Calculated properties

At the LAK on r2SCAN geometries level, an O atom (bonded to 1 Ga and 3 Zn at 1.84 to 2.03 Å) in low-density non-crystalline InGaZnO4 (mass density 5.24 g/cm³) (defect-free, melt-quenched sample 5) (remark: such values missed their lab check; a learned potential made the glass) shows a ¹⁷O QCC (C_Q) of 2.25 MHz.